r²SCAN+rVV10 gives adsorption system of CO on hydroxylated ZrO$_{2}$(001) (monoclinic phase), 7.5 bridging OH nm^-2 (molecularly adsorbed at 0.93 per nm²) a shortest bond from adsorbate C to surface Zr of 2.58 Å and a largest change in C-O bond length on adsorption of -0.002 Å.